Computed values

bare Co(0001), surface Co atom (bonded to 9 Co, and to C of the adsorbate; 0.1 Å above the adsorbate-free surface's top heavy atom; one of 3 alike) beside reacted AlHMe2 (split into CH3Al (on Co), H (on Co) and CH3 (on Co)), coverage 1.19 per nm² by r2SCAN ΔSCF on r2SCAN+rVV10 geometries (remark: its lab check passed, but had no case like this; its calibration, in a metal, may not carry over; other products may be lower; about the mean of a spin-split line) → Co 2p3/2 binding energy (referenced to the Fermi level, calibrated to one measured line) 778.40 eV
hydroxylated monoclinic ZrO2(-111) with 4.5 bridging OH/nm², reaction O-Zr(C5H5)(NMe2)2* + O3 → O-Zr(C5H5)(NMe2)(NMeCH2-OOOH)* (oxidant's insertion; following O-H* + ZrCp(NMe2)3 → O-Zr(C5H5)(NMe2)2* + HNMe2; the grafted Zr is bonded to two O of the surface), 1.33 nm² cell by transition-state theory on r2SCAN+rVV10 (remark: not checked against measurements; a barrierless path may exist; a lower path may exist; a spin crossing wasn't calculated; an electron probably moves on adsorption; one determinant describes ozone poorly; other bonds change too; the surface has already gained unpaired spins) → log10(k/s⁻¹) from the adsorbed state at 100 °C 0.1, log10(k/s⁻¹) from the adsorbed state at 200 °C 2.8, log10(k/s⁻¹) from the adsorbed state at 300 °C 4.6, log10(k/s⁻¹) from the adsorbed state at 400 °C 5.8
Ge–O bond cleavage in Ge(OH)-OGeOH (a cluster model of GeO) by HF together with H3O⁺ in aqueous solution, 3 further explicit waters, etchant at 1 mol/L, its parts already together, associative path by LC-ωPBE-D3(BJ)/SMD//B3LYP-D4 (remark: this method missed its lab check; no saddle was found, so a constrained structure stands in for it) → ΔG_TS1 relative to the sum of the isolated reactants (Ge–O bond making, T = 25 °C) 18.8 kJ mol⁻¹
CoSi2 (Fm-3m), interstitial B, B takes a site of Co and pushes that atom out, under 1 bar each of B2H6 and H2, if no compound forms by RPBE on rescaled r2SCAN geometries (remark: not checked against measurements; the lowest interstitial has a host atom off its site, which may take a high barrier to reach; in the undisturbed crystal it would dissolve less, bind to vacancies much more strongly and perhaps move faster; beyond the dilute limit, so only a formal value) → log10 of the boron solubility (atoms per host atom) at 400 °C -0.1, log10 of the boron solubility (atoms per host atom) at 800 °C 2.3